Compound  Space group  System  Method  Result
rhombohedral lanthanum ferrite  R-3c, rhombohedral  -3% [0001] uniaxial strain, lateral dimensions fixed  PBEsol+DMFT  max. long-lived d moment (PM state) 4.613 Bohr magnetons; maximum short-time (τ = 0) d-shell moment 4.648 Bohr magnetons
C11b PdTi2  -  -  PBEsol+DMFT  max. long-lived d moment (PM state) 0.070 Bohr magnetons; maximum short-time (τ = 0) d-shell moment 1.665 Bohr magnetons; quasiparticle mass enhancement 1.174
Al2Co2Si  P-3m1, trigonal  +2% uniaxial deformation along [0001]  PBEsol+DMFT  max. long-lived d moment (PM state) 0.106 Bohr magnetons; maximum short-time (τ = 0) d-shell moment 1.316 Bohr magnetons; quasiparticle mass enhancement 1.267
AlNi2SbZr2  I-42d, tetragonal  -  PBEsol+DMFT  max. long-lived d moment (PM state) 0.007 Bohr magnetons; maximum short-time (τ = 0) d-shell moment 1.008 Bohr magnetons
Fe2InSc  Fm-3m, cubic  -  PBEsol+DMFT  max. long-lived d moment (PM state) 1.309 Bohr magnetons; maximum short-time (τ = 0) d-shell moment 2.089 Bohr magnetons; quasiparticle mass enhancement 2.470
rutile-type ruthenium dioxide  -  -  PBEsol+DMFT  max. long-lived d moment (PM state) 0.656 Bohr magnetons; maximum short-time (τ = 0) d-shell moment 1.662 Bohr magnetons; quasiparticle mass enhancement 1.668
AlB2-type CrB2  P6/mmm  +0.75% shear strain between [1-100] and [11-20]  PBEsol+DMFT  max. long-lived d moment (PM state) 1.063 Bohr magnetons; maximum short-time (τ = 0) d-shell moment 2.145 Bohr magnetons; quasiparticle mass enhancement 2.610
TiTaAl2  P2/m  -  PBEsol+DMFT  max. long-lived d moment (PM state) 0.263 Bohr magnetons; maximum short-time (τ = 0) d-shell moment 1.631 Bohr magnetons; quasiparticle mass enhancement 1.154
Co2SrZr  P4/mmm, tetragonal  fixed CaZrCo2 cell  PBEsol+DMFT  max. long-lived d moment (PM state) 0.337 Bohr magnetons; maximum short-time (τ = 0) d-shell moment 1.412 Bohr magnetons; quasiparticle mass enhancement 1.677
half-Heusler LuNiSb  F-43m  -  PBEsol+DMFT  max. long-lived d moment (PM state) 0.025 Bohr magnetons; maximum short-time (τ = 0) d-shell moment 0.947 Bohr magnetons
MgN4TiZnZr  P2/m, monoclinic  -  PBEsol+DMFT  max. long-lived d moment (PM state) 0.014 Bohr magnetons; maximum short-time (τ = 0) d-shell moment 1.308 Bohr magnetons
AlMo2W  P4/mmm, tetragonal  -  PBEsol+DMFT  max. long-lived d moment (PM state) 0.144 Bohr magnetons; maximum short-time (τ = 0) d-shell moment 1.753 Bohr magnetons; quasiparticle mass enhancement 1.119
CoPt2Pd  P4/mmm  -  PBEsol+DMFT  max. long-lived d moment (PM state) 1.457 Bohr magnetons; maximum short-time (τ = 0) d-shell moment 1.864 Bohr magnetons; quasiparticle mass enhancement 2.432
Ge2MoSb2Zr  P4mm, tetragonal  -  PBEsol+DMFT  max. long-lived d moment (PM state) 0.159 Bohr magnetons; maximum short-time (τ = 0) d-shell moment 1.746 Bohr magnetons; quasiparticle mass enhancement 1.064
palladium dioxide  R-3m, rhombohedral  fixed NiO2 cell  PBEsol+DMFT  max. long-lived d moment (PM state) 0.000 Bohr magnetons; maximum short-time (τ = 0) d-shell moment 1.093 Bohr magnetons
Ge2PTi3Zr3  P-62m, hexagonal  -  PBEsol+DMFT  max. long-lived d moment (PM state) 0.075 Bohr magnetons; maximum short-time (τ = 0) d-shell moment 1.629 Bohr magnetons; quasiparticle mass enhancement 1.097
Li3Se2Te2V  Cmm2, orthorhombic  -  PBEsol+DMFT  max. long-lived d moment (PM state) 0.000 Bohr magnetons; maximum short-time (τ = 0) d-shell moment 1.745 Bohr magnetons
C15 Cr2Ta  -  -  PBEsol+DMFT  max. long-lived d moment (PM state) 0.235 Bohr magnetons; maximum short-time (τ = 0) d-shell moment 1.974 Bohr magnetons; quasiparticle mass enhancement 1.219
AgAu2O6Pd3  P2/m, monoclinic  -  PBEsol+DMFT  max. long-lived d moment (PM state) 0.048 Bohr magnetons; maximum short-time (τ = 0) d-shell moment 0.855 Bohr magnetons; quasiparticle mass enhancement 1.031
Ir2Ru  P-3m1, trigonal  -  PBEsol+DMFT  max. long-lived d moment (PM state) 0.097 Bohr magnetons; maximum short-time (τ = 0) d-shell moment 1.574 Bohr magnetons; quasiparticle mass enhancement 1.080
CrHf2Mn3  R-3m, rhombohedral  -1.5% uniaxial deformation along [1-100]  PBEsol+DMFT  max. long-lived d moment (PM state) 1.110 Bohr magnetons; maximum short-time (τ = 0) d-shell moment 2.374 Bohr magnetons; quasiparticle mass enhancement 2.123
Co2In3  P-3m1, trigonal  -  PBEsol+DMFT  max. long-lived d moment (PM state) 0.402 Bohr magnetons; maximum short-time (τ = 0) d-shell moment 1.431 Bohr magnetons; quasiparticle mass enhancement 1.676
NiSc  Pm-3m, cubic  -  PBEsol+DMFT  max. long-lived d moment (PM state) 0.050 Bohr magnetons; maximum short-time (τ = 0) d-shell moment 1.006 Bohr magnetons; quasiparticle mass enhancement 1.156
ThCr2Si2-type As2Rh2Sr  -  +1.2% uniaxial deformation along [001]  PBEsol+DMFT  max. long-lived d moment (PM state) 0.086 Bohr magnetons; maximum short-time (τ = 0) d-shell moment 1.209 Bohr magnetons; quasiparticle mass enhancement 1.080